Calculated properties

hydroxylated monoclinic ZrO2(-111), with 4.5 bridging OH per nm², HfCl4 adsorbed on a full inhibitor layer of butylphosphonic acid (bound by BuPO3H2 + OH* → PC4H10O3* + H2O; 4.5 per nm²), 1.33 nm² cell / transition-state theory on HSE06-D3(BJ)//r2SCAN+rVV10 (remark: not checked against measurements; the reference layer relaxed to a lower form; with estimated vibrations) / molecular desorption activation energy from the local Arrhenius slope at 250 °C: 1.41 eV / log10 of the rate constant for non-dissociative desorption in s⁻¹ at 150 °C: 0.4 / log10 of the rate constant for non-dissociative desorption in s⁻¹ at 250 °C: 3.7 / log10 of the rate constant for non-dissociative desorption in s⁻¹ at 350 °C: 5.8
methylated amorphous SiO2 (a model of SiOCH), with 2.8 Si-CH3 and 1.4 OH per nm², trimethoxy(propyl)silane adsorbed, 1.45 nm² cell / transition-state theory on HSE06-D3(BJ)//r2SCAN+rVV10 (remark: not checked against measurements; one patch of a glass that a learned potential made; the slab may have a lower form) / molecular desorption activation energy from the local Arrhenius slope at 250 °C: 1.01 eV / log10 of the rate constant for non-dissociative desorption in s⁻¹ at 150 °C: 7.6 / log10 of the rate constant for non-dissociative desorption in s⁻¹ at 250 °C: 9.9 / log10 of the rate constant for non-dissociative desorption in s⁻¹ at 350 °C: 11.5 / log10 of the rate constant for non-dissociative desorption in s⁻¹ at 450 °C: 12.6
bare W(110), methoxo(methyl)bis(methylcyclopentadienyl)hafnium adsorbed on a full inhibitor layer of (dimethylamino)trimethylsilane (bound by SiMe3(NMe2) → SiC5H14N* + ½ H2; 2.0 per nm²), less one molecule per cell,, 1.48 nm² cell / transition-state theory on r2SCAN+rVV10 (remark: not checked against measurements; with estimated vibrations) / molecular desorption activation energy from the local Arrhenius slope at 250 °C: 2.13 eV / log10 of the prefactor of molecular desorption in s⁻¹ at 250 °C: 22.1 / log10 of the rate constant for non-dissociative desorption in s⁻¹ at 150 °C: -3.3 / log10 of the rate constant for non-dissociative desorption in s⁻¹ at 250 °C: 1.6 / log10 of the rate constant for non-dissociative desorption in s⁻¹ at 350 °C: 4.9
a-Al2O3 (7.2 OH/nm²), (3-aminopropyl)triethoxysilane adsorbed, 1.11 nm² supercell / transition-state theory on HSE06-D3(BJ)//r2SCAN+rVV10 (remark: not checked against measurements; crowded by its periodic images; one patch of a glass that a learned potential made; the slab has a lower form) / molecular desorption activation energy from the local Arrhenius slope at 250 °C: 2.20 eV / log10 of the rate constant for non-dissociative desorption in s⁻¹ at 150 °C: -4.9 / log10 of the rate constant for non-dissociative desorption in s⁻¹ at 250 °C: 0.1 / log10 of the rate constant for non-dissociative desorption in s⁻¹ at 350 °C: 3.5 / log10 of the rate constant for non-dissociative desorption in s⁻¹ at 450 °C: 5.9
a-TiO2 (4.1 OH/nm²), MoO2Cl2 adsorbed on a full inhibitor layer of aniline (bound by aniline + OH* → C6H6N* + H2O; 2.7 per nm²), less one molecule per cell,, 1.46 nm² supercell / transition-state theory on rev-vdW-DF2//r2SCAN+rVV10 (remark: not checked against measurements; one patch of a glass that a learned potential made; with estimated vibrations) / molecular desorption activation energy from the local Arrhenius slope at 400 °C: 1.18 eV / log10 of the rate constant for non-dissociative desorption in s⁻¹ at 250 °C: 6.5 / log10 of the rate constant for non-dissociative desorption in s⁻¹ at 400 °C: 9.1 / log10 of the rate constant for non-dissociative desorption in s⁻¹ at 550 °C: 10.7
clean platinum (111) surface, MoCl5 adsorbed on a full inhibitor layer of ethanol (bound by EtOH → C2H5O* + ½ H2; 4.2 per nm²), less one molecule per cell,, 1.67 nm² supercell / transition-state theory on r2SCAN+rVV10 (remark: not checked against measurements; with estimated vibrations) / molecular desorption activation energy from the local Arrhenius slope at 400 °C: 1.78 eV / log10 of the prefactor of molecular desorption in s⁻¹ at 400 °C: 18.2 / log10 of the rate constant for non-dissociative desorption in s⁻¹ at 250 °C: 1.0 / log10 of the rate constant for non-dissociative desorption in s⁻¹ at 400 °C: 4.8 / log10 of the rate constant for non-dissociative desorption in s⁻¹ at 550 °C: 7.3
clean ruthenium (0001) surface, HfI4 adsorbed on a full inhibitor layer of acetylacetone (enol) (bound by Hacac → C5H7O2* + ½ H2; 2.5 per nm²), less one molecule per cell,, 1.57 nm² supercell / transition-state theory on r2SCAN+rVV10 (remark: not checked against measurements; with estimated vibrations) / molecular desorption activation energy from the local Arrhenius slope at 250 °C: 1.98 eV / log10 of the prefactor of molecular desorption in s⁻¹ at 250 °C: 18.5 / log10 of the rate constant for non-dissociative desorption in s⁻¹ at 150 °C: -5.1 / log10 of the rate constant for non-dissociative desorption in s⁻¹ at 250 °C: -0.5 / log10 of the rate constant for non-dissociative desorption in s⁻¹ at 350 °C: 2.5
pristine TiN(100), MoOCl4 adsorbed on a full inhibitor layer of butanal (bound by butanal → C4H7O* + ½ H2; 5.6 per nm²), less one molecule per cell,, 1.78 nm² supercell / transition-state theory on rev-vdW-DF2//r2SCAN+rVV10 (remark: not checked against measurements; its electronic state is in doubt; the adsorbed precursor is ionized, so this holds only at about one per cell; with estimated vibrations) / molecular desorption activation energy from the local Arrhenius slope at 400 °C: 1.17 eV / log10 of the rate constant for non-dissociative desorption in s⁻¹ at 250 °C: 5.2 / log10 of the rate constant for non-dissociative desorption in s⁻¹ at 400 °C: 7.8 / log10 of the rate constant for non-dissociative desorption in s⁻¹ at 550 °C: 9.4